Within r2SCAN, NbMnCo2 (space group Fm-3m) is found to have an orientationally averaged coefficient of linear thermal expansion α_L at 300 K from fully quasiharmonic r²SCAN calculations of 7.9 ×10⁻⁶ K⁻¹ and a percentage of the positive CTE contribution offset by negative-Grüneisen modes at 300 K (r2SCAN) of 0.00 %. Within r2SCAN, LuO4Pu (space group No. 166) is found to have an orientationally averaged coefficient of linear thermal expansion α_L at 300 K from fully quasiharmonic r²SCAN calculations of 9.2 ×10⁻⁶ K⁻¹ and a percentage of the positive CTE contribution offset by negative-Grüneisen modes at 300 K (r2SCAN) of 0.00 %.